| compound | space group | system | measured | theory | result |
|---|---|---|---|---|---|
| orthorhombic Co2WHfSi2 | Pmc21, No. 26 | - | - | DFT (LDA) | electronic DOS in a window of about ±0.4 eV centered on the Fermi energy 0.539 states/eV per atom |
| cubic InAu2Lu | Fm-3m, No. 225 | - | a = 6.822 Å (Heusler type, 298 K, cubic cell doubled relative to CsCl cell) | DFT (PBE) | unit-cell edge length a 6.933 Å |
| rhombohedral Bi2Te3 | R-3m, No. 166 | 2D form, 3 layers thick | - | PBE+D3(BJ) | ⟨d_NN⟩ 3.095 Å; height difference Δz between the highest and lowest atoms 27.82 Å; average layer-to-layer distance 10.14 Å |
| CdZn3O4 | P3m1 | (11-20) surface, 6.6 Å film | - | DFT (PBEsol) | E_vac − E_CBM 4.89 eV |
| 1T-TaS2 | P-3m1, No. 164 | 2D form, thickness 1 layer | - | rev-vdW-DF2 | electronic DOS in a window of about ±0.2 eV centered on the Fermi energy 0.520 states/eV per atom |
| MgCdSSe | P3m1 | (11-20) surface, 6.2 Å film | - | RPBE+D3 | ionization energy 5.92 eV |
| monoclinic Mo2NbS6 | Cm, No. 8 | 2D form, 2 layers thick | - | PBE+D3(BJ) | energy of cleavage 0.64 J m⁻² |
| hexagonal MoMnN2(11-20) | P63/mmc, No. 194 | 4.2 Å slab | - | DFT (r2SCAN) | electronic DOS in a window of about ±0.2 eV centered on the Fermi energy 0.611 states/eV per atom; degree of spin polarisation around E_F -21.28 %; maximum local spin moment 2.393 μB |
| rhombohedral NiPd | R-3m, No. 166 | - | - | DFT (LDA) | cell volume per atom 12.3 Å3/atom |
| trigonal TaTiTe4 | P-3m1, No. 164 | zirconium replacing titanium (Zr_Ti), 1/4 substitution | - | TPSS | electronic DOS in a window of about ±0.4 eV centered on the Fermi energy 0.537 states/eV per atom |
| hexagonal diamond (C) | - | - | C (cubic, Fd-3m): transverse speed of sound 12.31 km/s (298 K, quasi-isotropic); C (diamond, Fd-3m): Poisson's ratio 0.07 (CVD), longitudinal speed of sound 17.5 km/s, Debye temperature 1860 K | PET-OMat-S (machine-learned potential) | elastic stiffness coefficient c44 465.8 GPa; ν_H 0.067; polycrystalline P-wave velocity 17.93 km s⁻¹; isotropic aggregate V_S 12.21 km s⁻¹; Debye characteristic temperature from elastic data 2214 K |
| trigonal ZnCdSSe(11-20) | P3m1, No. 156 | 8.2 Å slab | - | DFT (PBE) | E_vac − E_CBM 4.08 eV |